{"formula": "CaAl2O4", "sg": "P21/c", "xc": "DFT (r2SCAN)", "vibrational free energy (50 K) [meV/atom]": 82, "vibrational free energy (100 K) [meV/atom]": 81, "vibrational free energy (200 K) [meV/atom]": 74, "vibrational free energy (298 K) [meV/atom]": 60, "vibrational free energy (600 K) [meV/atom]": -14, "vibrational free energy (1000 K) [meV/atom]": -165}
{"formula": "Ca2FeN2", "sg": "C2/m", "xc": "DFT (r2SCAN)", "vibrational free energy (50 K) [meV/atom]": 57, "vibrational free energy (100 K) [meV/atom]": 56, "vibrational free energy (200 K) [meV/atom]": 46, "vibrational free energy (298 K) [meV/atom]": 28, "vibrational free energy (600 K) [meV/atom]": -65, "vibrational free energy (1000 K) [meV/atom]": -244}
{"formula": "Ba2Gd(CO3)2F3", "sg": "Pbcn", "xc": "DFT (r2SCAN)", "vibrational free energy (50 K) [meV/atom]": 81, "vibrational free energy (100 K) [meV/atom]": 78, "vibrational free energy (200 K) [meV/atom]": 66, "vibrational free energy (298 K) [meV/atom]": 47, "vibrational free energy (600 K) [meV/atom]": -48, "vibrational free energy (1000 K) [meV/atom]": -225}
{"formula": "Ag2Ga2Te3S", "sg": "C2", "xc": "r2SCAN+rVV10", "vibrational free energy (50 K) [meV/atom]": 23, "vibrational free energy (100 K) [meV/atom]": 16, "vibrational free energy (200 K) [meV/atom]": -11, "vibrational free energy (298 K) [meV/atom]": -50, "vibrational free energy (600 K) [meV/atom]": -211, "vibrational free energy (1000 K) [meV/atom]": -485}